* (101)-oriented α-cristobalite SiO2 with a single-silanol surface concentration of 4.9 × 10¹⁴ cm⁻², O atom (in C7H9MgO3; bonded to 2 O) of the adsorbed product of the step O-Mg(EtCp)* + O3 → O-Mg(EtCpO3)* (earlier: Mg(EtCp)2 binds at O-H and loses EtCp as EtCpH), coverage 0.61 × 10¹⁴ cm⁻²: HSE06 ΔSCF on r2SCAN+rVV10 geometries (remark: not checked against measurements; the product may have lower forms; less sure, as electrons probably drifted into a level that the hole pulls down) core-level O 1s binding-energy shift relative to O bonded to 2 O in gaseous O3 -8.35 eV